Simulation summary

Compound, Symmetry, System, Functional, Remark, Result
sapphire (Al2O3), -, "nearest-neighbor Si(Al)–Ge(Al) pair, charge -1, spin 1/2, about C3 symmetry, nucleus: Al with 6 O at 1.84 to 2.01 Å, 4.47 Å from the atom with the most spin, mean of 3 alike", r2SCAN on HSE06 geometries, this charge is never the stable one; the isotropic part lacks core polarization, isotropic ²⁷Al hyperfine coupling a 5.90 MHz; axial ²⁷Al hyperfine coupling b (A∥ = a + 2b) 0.59 MHz
amorphous Al2O3 film on amorphous InGa3Zn2O8, -, "O atom (bonded to 1 Al at 1.77 Å, 1 Ga at 1.88 Å and 1 Zn at 1.99 Å; bonded to the added Al; 1.5 Å into the amorphous InGa3Zn2O8 from the interface) at Al on Ga's site (charge 0; 2.1 Å into the amorphous InGa3Zn2O8 from the interface) in a stack", r2SCAN ΔSCF on HSE06 geometries, atoms' shifts narrowly missed their lab check; one small model of the interface, core-level O 1s binding-energy shift (relative to the same atom without the defect) 0.02 eV
Cu substituting for Ni at the Σ5 (310)[001] symmetric tilt grain boundary in fluorite NiSi2, -, "substituting for Ni 2.7 Å from the boundary plane, one solute atom per 0.92 nm²", DFT (r2SCAN), not checked against measurements, segregation energy from a substitutional site in bulk NiSi2 (negative if bound) -0.14 eV
ferroelectric orthorhombic HfO2, -, "Sc(Hf) defect, μ_tot(q = +1) = 2 μB, μ_tot(q = 0) = 1 μB", HISS, the same atoms are lower as another defect; such values missed their lab check, "relaxation energy (charge +1, from the geometry of charge 0) 1.34 eV; Huang Rhys factor (charge +1, from the geometry of charge 0) 42; effective phonon energy (charge +1, along the +1/0 configuration coordinate) 28 meV; relaxation energy (charge 0, from the geometry of charge +1) 1.44 eV; Huang Rhys factor (charge 0, from the geometry of charge +1) 42; effective phonon energy (charge 0, along the +1/0 configuration coordinate) 30 meV"
wurtzite GaN, "P6_3mc, hexagonal", "nearest-neighbor Mn(Ga)–As(N) pair, charge 0, spin 2, about C3v symmetry, nucleus: Ga with 4 N at 1.94 to 2.01 Å, 4.55 Å from the atom with the most spin", r2SCAN on HSE06 geometries, the isotropic part lacks core polarization; in a test radical the isotropic part was over 25% off the all-electron value, isotropic ⁶⁹Ga hyperfine coupling a 5.37 MHz; axial ⁶⁹Ga hyperfine coupling b (A∥ = a + 2b) 0.33 MHz
gas-phase dissociative ionization e⁻ + NbF5(SMe2) → NbF5⁺ + Me2S + 2 e⁻, -, -, B2GP-PLYP-D3(BJ)//ωB97X-D3(BJ), not checked against measurements, thermochemical threshold energy at 0 K 14.21 eV
β-Ga2O3, C2/m, "Hf on Ga's site next to a vacancy of Ga, on the Ga site with 4 O neighbours at a mean 1.84 Å and the Ga site with 4 O neighbours at a mean 1.84 Å, net spin 2 μB at charge 0 and 1 μB at charge -1", HISS, "it has rearranged away from the named sites; one charge is never the lowest (negative U); from an extrapolated curve; such barriers missed their lab check, and real ones can be far lower", classical capture barrier from the configuration-coordinate curves (electron capture at charge 0) 0.36 eV
H2O* → OH* + H* step on an Ru(0001) slab with 1.9 chd per nm² already adsorbed, -, "1.59 nm² cell, chd: 1,3-cyclohexadiene", rev-vdW-DF2, this method missed its lab check on clean surfaces' barriers; any barrier to entering the layer is left out, energy of the transition state relative to the gas-phase reactant 0.08 eV